First-principles data

[transition-state theory on rev-vdW-DF2//r²SCAN+rVV10] α-cristobalite SiO2(101) with 4.9 single silanols per nm², reaction O-SiHMe2* + O3 → O-SiHMe(OOOMe)* (oxidant's insertion; following O-H* + SiH2Me2 → O-SiHMe2* + H2; the grafted Si is bonded to one O of the surface), 1.63 nm² cell (remark: not checked against measurements; a lower path may exist; a spin crossing wasn't calculated; one determinant describes ozone poorly; other bonds change too): log₁₀ of the first-order rate constant for reaction from the adsorbed state, in s⁻¹, at 300 °C = 4.2, log₁₀ of the first-order rate constant for reaction from the adsorbed state, in s⁻¹, at 400 °C = 5.3